First-principles data

We ran r2SCAN+rVV10 with HSE06 band edges on tetragonal AgAlSe2(110) on rhombohedral YOF(0001) and found that its valence offset (film less substrate) is 2.72 eV and its conduction offset (film less substrate) is -1.63 eV. When cubic ScN(100) on tetragonal ZnF2(100) is calculated with r2SCAN+rVV10 with HSE06 band edges, the valence offset (film less substrate) is 5.25 eV and the conduction offset (film less substrate) is 0.0182 eV.